Calculations on MoVS₄ (P-6m2) with PET-OMat-S (machine-learned potential) (remark: doubtful: it includes the strain energy of another functional's geometry) yield an E_form of -0.86 eV atom⁻¹.

With DFT-r2SCAN, we obtain for NbVMoO₈ (Cm) a distance from vanadium to the closest atom in its first coordination shell of 1.609 Å and a first-shell V bond distance (max.) of 1.719 Å.

With GFN1-xTB (tight binding), we obtain for NbWMo₂S₈ (P-6m2) an atomic volume of 17.2 A^3/atom.

Calculations on NbSiC₂ (P6₃mc) with DFT (LDA) yield a volumetric mass density of 5.051 g/cm^3, a mean nearest-neighbor separation of 1.941 Å, a lattice parameter a of 3.163 Å, a c-axis lattice parameter of 11.01 Å and a mean bond length between the Nb site and its 4 nearest neighbours of 2.062 Å.

Calculations on defect chalcopyrite cadmium aluminum sulfide (-1.2% biaxial strain in the (110) plane) with PBEsol+D3 (remark: doubtful) yield a hole eff. mass (directional harmonic avg.) of 1.391 m₀.

With PET-MAD-S 1.6 (machine-learned potential), we obtain for PbSrF₄ (R-3m) (on the lattice of BaSrF4) a frequency of the lowest Γ-point optical mode (negative values denote imaginary frequencies) of 50.93 1/cm.

Calculations on SrMg₂CdH₈ (P-3m1) with PET-OMat-S (machine-learned potential) yield an atomic volume of 12.4 A^3/atom.

Calculations on NiZnSn2O6 (R3) with DFT-r2SCAN yield a magnetic moment per atom of 0.00 μB/atom.

Calculations on Sc₄Co₇Ge₆ (Im-3m) with DFT-PBEsol yield an average DOS within approximately ±0.4 eV of the Fermi level of 0.588 states/eV per atom.

With DFT-PBEsol, we obtain for ZnBi (Pbca) (-0.8% biaxial strain in the (001) plane) a lattice parameter a of 6.329 Å, a b of 7.881 Å, a c-axis lattice parameter of 8.357 Å, a volumetric mass density of 8.744 g/cm^3, a mean nearest-neighbor separation of 2.681 Å and a distance from bismuth to the closest atom in its first coordination shell of 2.724 Å.

As measured, Fe0.5Ni0.5 (alloy, Fm-3m) has an ordered moment of 2.6 μB (for Fe, neutron diffraction and magnetometry). With SCAN, we obtain for NiFe (P-6m2) an average DOS within approximately ±0.2 eV of the Fermi level of 0.704 states/eV per atom, an average vF of 3.964 10⁵ m/s, a spin polarization around the Fermi energy of -62.50 % and a maximum local spin moment of 2.753 Bohr magnetons.

With DFT-PBE, we obtain for Li2CrO3 (Cc) a lattice parameter a of 5.179 Å, a b of 8.445 Å, a c-axis lattice parameter of 5.002 Å, a volumetric mass density of 3.764 g/cm^3, a mean nearest-neighbor separation of 1.955 Å and an angle β between the conventional lattice vectors a and c of 113.3 degrees.

Calculations on zinc silicon nitride (P-6m2) with PBE+D3(BJ) yield an atomic volume of 11.5 A^3/atom.

Calculations on AuGaSTe (R3m) with DFT (LDA) yield an atomic volume of 24.7 A^3/atom.

Calculations on LaYGa2O6 (P4/mmm) (at 2 GPa) with PET-OMat-S (machine-learned potential) yield an atomic volume of 11.5 A^3/atom.

Calculations on KMgSb (P4/nmm) (-1% biaxial strain in the (001) plane) with HSE06@PBE yield a calculated smallest valence-to-conduction band gap at the same k-point of 1.864 eV.